Calculated properties

## chalcopyrite ZnSiP2
HSE06 results
magnetic moment per atom: 0.0 μB per atom

## RbScPo2 in No. 166
HSE06 results
computed direct gap E_g^dir: 1.89 eV
computed band gap with SOC: 0.50 eV
ρ: 6.18 g/cm^3
energy above the convex hull of competing phases: -40 meV/atom

## LiNb2O5 in P1
HSE06 results
computed direct gap E_g^dir: 1.88 eV
ρ: 4.93 g/cm^3
energy above the convex hull of competing phases: 51 meV/atom

## PrMgGa3 in No. 63
r²SCAN results
phonon-limited resistivity at 300 K along the most conductive direction (r2SCAN): 29.05 μΩ cm

## K4BeAs2 in No. 166
Boltzmann equation in r²SCAN results
ratio of coherence conductivity κ_c to total lattice thermal conductivity κ_L at 300 K (BTE with the r2SCAN functional): 10.09 %
highest-to-lowest directional ratio of lattice thermal conductivity κ_l at 300 K obtained by solving the BTE with r2SCAN force constants: 1.21
lattice thermal conductivity along the least conductive direction at 300 K (BTE, r2SCAN): 1.08 W m-1 K-1
average frequency-normalised phonon linewidth at 300 K (Boltzmann transport, r2SCAN): 3.48 %
isotropic average of the lattice thermal conductivity at 300 K at the r2SCAN level: 1.2 W m-1 K-1

## ZrSnTe4 in No. 36, temperature: 300
HSE06+D3 results
fractional four-phonon scattering rate Γ_4/Γ_tot of heat-carrying phonons at 300 K from the HSE06 Boltzmann transport equation (BTE): 4.6 %
κ-weighted median phonon MFP (HSE06, BTE, 300 K): 44.4 nm

## spinel CdRh2O4
Boltzmann equation in r²SCAN results
ratio of coherence conductivity κ_c to total lattice thermal conductivity κ_L at 300 K (BTE with the r2SCAN functional): 2.00 %
highest-to-lowest directional ratio of lattice thermal conductivity κ_l at 300 K obtained by solving the BTE with r2SCAN force constants: 1.00
lattice thermal conductivity along the least conductive direction at 300 K (BTE, r2SCAN): 25.14 W m-1 K-1
average frequency-normalised phonon linewidth at 300 K (Boltzmann transport, r2SCAN): 0.50 %
isotropic average of the lattice thermal conductivity at 300 K at the r2SCAN level: 25.1 W m-1 K-1

## As5Se8 in F-43m
Meep, on r²SCAN+rVV10 results
wire grid polarizer contrast ratio at 193 nm: 10.6 dB
wire-grid polarizer transmittance at 193 nm: 27 %

## Fe2Ni8Ge in No. 12, (112)-oriented surface
r²SCAN results
surface energy σ: 2.0 J m⁻²

## NdCdAsO in No. 129
r²SCAN+rVV10 results
volume per atom: 20 Å3/atom

## Ca2AgCoN2 in No. 47
r²SCAN results
ρ: 4.72 g/cm^3
energy above the convex hull of competing phases: 130 meV/atom
atomisation energy per atom: 4.11 eV atom⁻¹

## Cu2MgSnTe4 in No. 121
phonons at Γ and the response to a field (r²SCAN) results
static dielectric constant ε_s (AMSET input): 13.8
effective polar-mode energy E_po: 24 meV

## Al4SiO8 in No. 2
r²SCAN+rVV10 results
formation energy per atom: -3.3 eV atom⁻¹

## Ni3Sn in Pmmn, (121) surface, no spin
r²SCAN results
surface energy σ: 1.8 J m⁻²

## Cu2B2Se3S in C2
DD-RSH-CAM with spin-orbit coupling results
computed electronic band gap: 2.6 eV

## Rb2SiAs2 in Ibam
r²SCAN results
lattice thermal conductivity along the most conductive direction at 300 K (BTE, r2SCAN): 2.47 W m-1 K-1
r2SCAN lattice thermal conductivity for 50 nm grains normalized to the bulk value at 300 K: 70 %